DFT results

perovskite-type BaTiO3, (001) film clamped to the lattice of LaNiO3, space group P4mm by r²SCAN+rVV10 (remark: not checked against measurements) → fraction of O character at the top of the valence band 1, titanium character of the conduction-band-edge states 0.97
(K,Ta)-substituted perovskite CaTiO3 with 1 K_Ca and 1 Ta_Ti in a 8-f.u. cell, one quasi-random cell, stress-free, space group P1 by r²SCAN+rVV10 (remark: not checked against measurements) → fraction of O character at the top of the valence band 0.96, titanium character of the conduction-band-edge states 0.92
perovskite SrZrO3 with 2 Nb for Zr and 1 Sr vacancy in 8 formula units, lowest arrangement found, stress-free, space group P1 by r²SCAN+rVV10 (remark: not checked against measurements) → fraction of O character at the top of the valence band 0.97, niobium character of the conduction-band-edge states 0.52, zirconium character of the conduction-band-edge states 0.33, oxygen character of the conduction-band-edge states 0.10, strontium character of the conduction-band-edge states 0.06